{"formula": "α-cristobalite SiO2(101) with 4.9 single silanols per nm²", "case": "etch step (*O)HfF3 + HF(g) → *OH + HfF4(g) (HF breaking the last Hf-O back bond; once the site has reacted with 2 HF; Hf in place of the reacting Si atom; the site also has a dative bond to *OH), 1.63 nm² cell", "xc": "r²SCAN+rVV10", "remark": "this method missed its lab check on barriers; the reference surface relaxed to a lower form", "reaction barrier measured from the adsorbed initial state [eV]": 0.49, "transition-state energy minus the sum of the isolated reactant energies [eV]": -0.26, "reverse activation barrier with respect to the adsorbed final state [eV]": 0.50, "overall reaction barrier, taken as the greatest climb from any state to a later one on the energy profile including desorption [eV]": 1.72}
{"formula": "1.85 at.% B-substituted Ge (Fd-3m, impurity density 8.1×10²⁰ cm⁻³)", "case": "periodic array of neutral dopants, at the undoped r2SCAN lattice, no spin-orbit coupling, conduction band edge taken at L", "xc": "r2SCAN meta-GGA", "remark": "the same calculation in HSE06 missed its lab check", "blue shift of the absorption edge [eV]": 0.639, "m*_opt (holes) [m0]": 0.297, "bare free-carrier plasmon energy [eV]": 1.94}
{"formula": "hydrogenated amorphous silicon-carbon alloy (a-SiC:H) with 42 at.% H (model composition Si40C44H60)", "case": "reaction Si-Si + H2O → Si-OH + H-Si of one molecule with one Si-Si bond, at one 2.39 Å bond picked for a low transition state, with the attacked Si bonded to 2 C and 2 Si, and the leaving Si to 1 H, 2 C and 1 Si at angles of 98°, 116° and 116° to the bond", "xc": "PBE0-D3(BJ) on r²SCAN+rVV10 geometries", "remark": "the glass is a bond-switching model", "calculated Γ-point band gap of the cell before the molecule is introduced [eV]": 4.35, "calculated cell bandgap at the Γ point with the molecule adjacent, prior to reaction [eV]": 4.35, "calculated transition-state band gap at Γ [eV]": 3.85, "calculated zone-center band gap of the reacted supercell [eV]": 4.37}
{"formula": "Hf substituting for one Al atom in the first atomic layer of Al-terminated γ-TiAl(110)", "case": "indices of the four-atom cell", "xc": "rev-vdW-DF2", "remark": "this method missed its lab check on pure metals", "E_sub (Hf replacing Al, solid Hf and Al as references) [eV]": 1.13, "impurity segregation energy, E(this site) − E(same site type 5.5 Å deep) [eV]": -0.24}
{"formula": "m-hafnium(IV) oxide", "case": "N_i defect, charge +2, spin 1/2, about C1 symmetry, nucleus: N with 2 O at 1.35 to 1.36 Å and 4 Hf at 2.40 to 2.93 Å, part of the defect and with the most spin", "xc": "r²SCAN on HSE06 geometries", "e²Qq/h (¹⁴N) [MHz]": 5.17, "Voronoi atomic spin population ρ [electrons]": 0.661}
{"formula": "Hf2Ni2Sn", "sg": "P4/mbm", "xc": "r2SCAN meta-GGA", "remark": "not checked against measurements; the lattice has imaginary phonons at 295 K in one or more functionals", "contribution of open sheets to the total Fermi surface area [%]": 89, "fraction of the total Fermi surface area in closed hole pockets [%]": 9, "closed electron pocket share of the Fermi surface area [%]": 3}
{"formula": "Mg-Zr co-doped wurtzite AlN with 16.7% Mg and 16.7% Zr on the cation sites", "case": "(0001) film at -2% biaxial strain, one quasi-random Al32Mg8Zr8N48 cell", "xc": "GGA-PBEsol", "remark": "not checked against measurements", "a-axis lattice parameter [Å]": 3.186, "c [Å]": 5.140}
{"formula": "4-layer stack of InSe in AbbA BccB CbbC BaaB stacking", "case": "sites lettered from the bottom, anions in capitals", "xc": "HSE06-D3(BJ) on r²SCAN+rVV10 geometries", "remark": "not checked against measurements", "electrostatic potential difference (vacuum above minus vacuum below) [mV]": 1.0, "2D electric polarization along the upward surface normal [pC/m]": 0.009}
{"formula": "MgO", "sg": "Fm-3m", "case": "B on Mg's site next to a vacancy of Mg, in its lowest form at each charge", "xc": "HSEsol", "remark": "not checked against measurements", "charge-state transition level (+/0) referenced to the VBM [eV]": 0.71, "d(ET − EV)/dp, +1/0 level [meV/GPa]": -25, "pressure coefficient of EC − ε(+1/0) [meV/GPa]": 89}
{"formula": "gas-phase dissociative ionization e⁻ + SnCl3(OSiMe3) → SnCl2(OSiMe3) + Cl⁺ + 2 e⁻", "xc": "r²SCAN-D4//ωB97X-D3(BJ)", "remark": "not checked against measurements", "0 K thermochemical threshold energy [eV]": 16.56}
{"formula": "a Ga vacancy near the interface of Al2O3 on GaN(0001)", "case": "1.6 Å into the GaN from interface 2, the N face, (000-1), of GaN against Al2O3, at a site bonded to 4 N", "xc": "HSE06 hybrid DFT", "remark": "one site in one model; this method missed its lab check", "thermodynamic charge transition level ε(-1/-2) referenced to the GaN valence band maximum [eV]": 1.98, "E_CBM(GaN) − ε(-1/-2) [eV]": 1.23, "thermodynamic transition level ε(-1/-2) relative to the valence band maximum of amorphous Al2O3 [eV]": 3.44, "(-1/-2) charge transition level below the CBM of amorphous Al2O3 [eV]": 2.00}
{"formula": "cubic diamond (carbon)", "case": "H_i-Al_C pair, charge 0, atom: C with 3 C at 1.49 to 1.52 Å and 1 Al at 1.72 Å, 1.7 Å from the defect", "xc": "r²SCAN ΔSCF", "remark": "such values missed their lab check", "C 1s core-level shift (CLS) referenced to the ideal bulk crystal [eV]": -2.03, "initial-state contribution to the C 1s core-level shift relative to the perfect crystal [eV]": -2.13, "final-state contribution to the C 1s core-level shift relative to the perfect crystal [eV]": 0.10}
{"formula": "gas-phase dissociative ionization e⁻ + GaCl3(NCMe) → GaCl2(NCMe) + Cl⁺ + 2 e⁻", "case": "NCMe: acetonitrile", "xc": "ωB97M-V//ωB97X-D3(BJ)", "remark": "not checked against measurements", "0 K thermochemical threshold energy [eV]": 17.42}
{"formula": "InGaZnO4 (R3m) with Nb on 25% of the Ga sites (3.1×10²¹ cm⁻³)", "case": "crystal with Ga and Zn in separate layers, periodic array of neutral dopants, at the undoped r2SCAN lattice, site symmetry m, no spin-orbit coupling", "xc": "HSE06 on r²SCAN geometries", "remark": "this method missed its lab check; another form is close in energy, and other methods may prefer it", "increase in the optical gap ΔEg,opt (undoped host, rigid bands, equal electron density) [eV]": 2.012, "optical effective mass of the undoped host in the rigid-band approximation at the same electron concentration [m0]": 0.637, "rigid-band unscreened plasma energy of the pristine host at equal electron density [eV]": 2.58}
{"formula": "surface step CH3NCH(ads) → CH2NCH(ads) + H(ads) on CsCl-structured RuSi(110) with mixed Ru/Si termination", "xc": "rev-vdW-DF2", "remark": "not checked against measurements", "energy of reaction with all species adsorbed separately [eV]": 0.70}
{"formula": "N2* → 2 N* on O-precovered Mo(110) (10.7 O/nm²)", "case": "1.12 nm² cell", "xc": "harmonic transition-state theory on RPBE//rev-vdW-DF2", "remark": "the layer rearranges into a higher form than its reference, and a lower one may exist; the layer has a lower arrangement that the search missed; the barrier may be far too high, as the path may not begin at the reactant's lowest pose", "log10 of the site-normalized backward rate constant in s⁻¹ at unit coverages, 300 °C": -17.7}